DFT results

## hexagonal Ti₃Nb₂Al₃ intermetallic (P6₃/mcm, No. 193)
PET-OMAD-S (machine-learned potential) results
V/N: 17.0 A^3/atom

## trigonal Pb₃Se₂Te (P3̄m1, No. 164), biaxial ε∥ = -1.5%, (0001) plane
PW91 results
calculated smallest valence-to-conduction band gap at the same k-point: 0.486 eV